First-principles data

Y2CdSe4 [I41/amd], P substituting for Se, 1 in 16 / GGA-PBEsol / lattice constant a: 8.170 Å / lattice constant c: 11.65 Å / mean distance from the doped site to its 4 nearest neighbours: 2.690 Å / change in volume per atom: -0.645 %
RbCl<sub>2</sub>F [No. 8], S substituting for F, 1/9 substitution / GGA-PBEsol / lattice constant a: 8.662 Å / lattice constant b: 4.640 Å / lattice constant c: 6.706 Å / mean distance from the doped site to its nearest neighbour: 2.037 Å / change in volume per atom: 3.467 %